LiWO3 (lithium tungsten oxide) (R3c) | r²SCAN | formation enthalpy -2.28 eV/atom